Computed values

DFT-r2SCAN gives an O atom (bonded to 3 Ga; 3.95 Å from the defect) at interstitial H (charge +1; as a hydroxyl; nearest metals Ga at 2.5 Å, Ga at 2.6 Å, Ga at 2.6 Å, Ga at 3.2 Å and Ga at 3.3 Å) in a-Ga2O3 (remark: not checked against measurements; a learned potential made the glass; without the cell's charged background, about 0.2 eV higher per unit of positive charge; with the core hole its sign may differ) an O 1s binding energy shift without final-state effects, relative to the O average in the defect-free film of -0.01 eV and a defect-induced initial-state shift in the O 1s binding energy of the same atom of 0.19 eV.

DFT-r2SCAN predicts that an O atom (bonded to 2 In and 1 Zn; 3.02 Å from the defect) at interstitial H (charge -1; as H on metal; nearest metals Zn at 1.6 Å, In at 2.1 Å, Zn at 2.5 Å, Ga at 2.5 Å and Zn at 3.2 Å) in amorphous InGaZnO_x (In/Ga/Zn molar ratio 2/1/2) (remark: not checked against measurements; a learned potential made the glass; usually not the lowest form at this charge; includes a lasting rearrangement of the glass; without the cell's charged background, about 0.2 eV higher per unit of positive charge; with the core hole its sign may differ) has an O 1s binding energy shift without final-state effects, relative to the O average in the defect-free film of -0.41 eV and a defect-induced initial-state shift in the O 1s binding energy of the same atom of 0.09 eV.

DFT-r2SCAN predicts that an O atom (bonded to 3 In and 1 Zn; 3.36 Å from the defect) at interstitial H (charge -1; as H on metal; nearest metals In at 1.9 Å, In at 2.1 Å, In at 2.9 Å, In at 3.2 Å and In at 3.7 Å) in amorphous InGaZnO_x (In/Ga/Zn molar ratio 3/1/1) (remark: not checked against measurements; a learned potential made the glass; usually not the lowest form at this charge; includes a lasting rearrangement of the glass; without the cell's charged background, about 0.2 eV higher per unit of positive charge; with the core hole its sign may differ) has an O 1s binding energy shift without final-state effects, relative to the O average in the defect-free film of 0.23 eV and a defect-induced initial-state shift in the O 1s binding energy of the same atom of 0.02 eV.

DFT-r2SCAN gives an O atom (neighbours Zn at 1.87 Å (which has 4 O), In at 2.04 Å (5 O), In at 2.10 Å (4 O); 2.84 Å from the defect) at interstitial H (charge -1; as H on metal; nearest metals In at 1.7 Å, Ga at 2.8 Å, Ga at 3.5 Å and Zn at 3.7 Å) in amorphous InGaZnO4 of low density (4.75 g/cm³) (remark: not checked against measurements; a learned potential made the glass; usually not the lowest form at this charge; without the cell's charged background, about 0.2 eV higher per unit of positive charge; with the core hole its sign may differ) an O 1s binding energy shift without final-state effects, relative to the O average in the defect-free film of -0.92 eV and a defect-induced initial-state shift in the O 1s binding energy of the same atom of -1.15 eV.

DFT-r2SCAN predicts that an O atom (bonded to 3 Ga; 2.23 Å from the defect) at an O vacancy holding one H (charge -1; as H on metal; the missing O was bonded to 2 In and 2 Ga; nearest metals Ga at 2.0 Å, In at 2.1 Å, In at 2.2 Å, Ga at 2.2 Å and In at 3.5 Å) in amorphous In-Ga-Zn oxide (In:Ga:Zn = 3:2:1) (remark: not checked against measurements; a learned potential made the glass; metals trap two of the electrons, and in HSE06 such forms are almost never as stable as charge +1; without the cell's charged background, about 0.2 eV higher per unit of positive charge; with the core hole its sign may differ) has an O 1s binding energy shift without final-state effects, relative to the O average in the defect-free film of 0.20 eV and a defect-induced initial-state shift in the O 1s binding energy of the same atom of -0.25 eV.

DFT-r2SCAN predicts that an O atom (bonded to 2 In and 1 Ga; 2.83 Å from the defect) at an O vacancy holding one H (charge +1; as H on metal; the missing O was bonded to 3 In and 1 Zn; nearest metals In at 1.9 Å, In at 2.5 Å, Zn at 2.6 Å, In at 2.7 Å and In at 3.3 Å) in amorphous InGaZnO_x (In/Ga/Zn molar ratio 2/1/1) (remark: not checked against measurements; a learned potential made the glass; includes a lasting rearrangement of the glass; without the cell's charged background, about 0.2 eV higher per unit of positive charge; with the core hole its sign may differ) has an O 1s binding energy shift without final-state effects, relative to the O average in the defect-free film of -0.14 eV and a defect-induced initial-state shift in the O 1s binding energy of the same atom of 0.05 eV.

DFT-r2SCAN gives an O atom (bonded to 1 In, 1 Ga and 1 Zn; 2.72 Å from the defect) at an O vacancy holding one H (charge -1; as H on metal; the missing O was bonded to 3 In and 1 Zn; nearest metals In at 1.7 Å, In at 2.1 Å, In at 2.5 Å, In at 2.7 Å and Zn at 3.7 Å) in amorphous InGaZnO_x (In/Ga/Zn molar ratio 3/1/2) (remark: not checked against measurements; a learned potential made the glass; it may ionize in a larger cell; metals trap two of the electrons, and in HSE06 such forms are almost never as stable as charge +1; without the cell's charged background, about 0.2 eV higher per unit of positive charge; with the core hole its sign may differ) an O 1s binding energy shift without final-state effects, relative to the O average in the defect-free film of -0.31 eV and a defect-induced initial-state shift in the O 1s binding energy of the same atom of 0.09 eV.

DFT-r2SCAN gives an O atom (bonded to 4 Zn; 2.93 Å from the defect) at interstitial H (charge -1; as H on metal; nearest metals Zn at 1.7 Å, Zn at 1.7 Å, Zn at 2.5 Å, Zn at 2.7 Å and Zn at 2.8 Å) in amorphous In-Zn-O with In:Zn = 1:3 (remark: not checked against measurements; a learned potential made the glass; usually not the lowest form at this charge; without the cell's charged background, about 0.2 eV higher per unit of positive charge; with the core hole its sign may differ) an O 1s binding energy shift without final-state effects, relative to the O average in the defect-free film of -0.04 eV and a defect-induced initial-state shift in the O 1s binding energy of the same atom of -0.01 eV.

DFT-r2SCAN gives an O atom (bonded to 3 Ga; 3.20 Å from the defect) at interstitial H (charge -1; as a hydroxyl; nearest metals Ga at 2.4 Å, Ga at 2.7 Å, In at 2.7 Å, Ga at 2.9 Å and Ga at 3.6 Å) in amorphous In-Ga-O with In:Ga = 1:5 (remark: not checked against measurements; a learned potential made the glass; metals trap two of the electrons, and in HSE06 such forms are almost never as stable as charge +1; includes a lasting rearrangement of the glass; without the cell's charged background, about 0.2 eV higher per unit of positive charge; with the core hole its sign may differ) an O 1s binding energy shift without final-state effects, relative to the O average in the defect-free film of 0.43 eV and a defect-induced initial-state shift in the O 1s binding energy of the same atom of 0.34 eV.

DFT-r2SCAN predicts that an O atom (bonded to 2 Ga and 1 Zn; 3.25 Å from the defect) at interstitial H (charge -1; as a hydroxyl; nearest metals Zn at 2.5 Å, Ga at 2.6 Å, Zn at 2.6 Å, Zn at 2.6 Å and Zn at 2.6 Å) in amorphous Ga-Zn-O with Ga:Zn = 1:1 (remark: not checked against measurements; a learned potential made the glass; it may ionize in a larger cell; metals trap two of the electrons, and in HSE06 such forms are almost never as stable as charge +1; includes a lasting rearrangement of the glass; without the cell's charged background, about 0.2 eV higher per unit of positive charge; with the core hole its sign may differ) has an O 1s binding energy shift without final-state effects, relative to the O average in the defect-free film of 0.04 eV and a defect-induced initial-state shift in the O 1s binding energy of the same atom of -0.30 eV.

DFT-r2SCAN gives an O atom (bonded to 1 In and 3 Zn; 3.69 Å from the defect) at interstitial H (charge -1; as H on metal; nearest metals Zn at 1.7 Å, In at 1.8 Å, Zn at 2.5 Å, In at 2.8 Å and Zn at 3.3 Å) in amorphous In-Zn-O with In:Zn = 1:1 (remark: not checked against measurements; a learned potential made the glass; usually not the lowest form at this charge; without the cell's charged background, about 0.2 eV higher per unit of positive charge; with the core hole its sign may differ) an O 1s binding energy shift without final-state effects, relative to the O average in the defect-free film of 0.26 eV and a defect-induced initial-state shift in the O 1s binding energy of the same atom of 0.12 eV.

DFT-r2SCAN predicts that an O atom (bonded to 4 In; 3.03 Å from the defect) at an O vacancy holding one H (charge -1; as H on metal; the missing O was bonded to 3 In; nearest metals In at 2.1 Å, In at 2.4 Å, In at 2.5 Å, In at 3.2 Å and In at 3.6 Å) in a-In2O3 (remark: not checked against measurements; a learned potential made the glass; it may ionize in a larger cell; metals trap two of the electrons, and in HSE06 such forms are almost never as stable as charge +1; includes a lasting rearrangement of the glass; without the cell's charged background, about 0.2 eV higher per unit of positive charge; with the core hole its sign may differ) has an O 1s binding energy shift without final-state effects, relative to the O average in the defect-free film of -0.21 eV and a defect-induced initial-state shift in the O 1s binding energy of the same atom of -0.15 eV.